Formula  Space group  Functional  Result
PdCuP$_2$O$_7$  C2, #5  r²SCAN+U  Curie-Weiss temperature θ$_{CW}$ -49 K
Ti$_3$Zn$_2$O$_8$  C2/m, #12  r2SCAN meta-GGA  B/G 3.00; longitudinal wave speed c$_L$ 7.00 km s⁻¹; S-wave velocity V$_S$ 3.36 km s⁻¹; average speed of sound 3.78 km s⁻¹; Debye temperature 505 K; theoretical minimum κ$_L$ 1.5 W m-1 K-1
Sc3Pt2Ga3  P-62m  r2SCAN meta-GGA  reflectivity (450 nm) 51 %; reflectivity (550 nm) 58 %; reflectivity (633 nm) 64 %; reflectivity (650 nm) 65 %
TiNa$_4$O$_4$  P$\bar{1}$, #2  r²SCAN shifted to the HSE06 gap  photon energy at which the direct absorption coefficient reaches 1 μm⁻¹ 5.58 eV; theoretical absorption edge offset above E$_g$ 0.63 eV; photon energy at which the direct absorption coefficient reaches 10 μm⁻¹ 6.31 eV; α$_{dir}$(589 nm) 0.00 per μm; ideal solar cell efficiency for a 0.5 μm thick absorber with direct absorption only 0.0 %